Within r²SCAN, a dilute Cr solute in CaPt2 (space group P63/mmc) (remark: it replaces Pt; with a chemical potential of -0.75 eV for the replaced atom) is found to have a ΔH_sol (elemental solute reference) of -0.05 eV.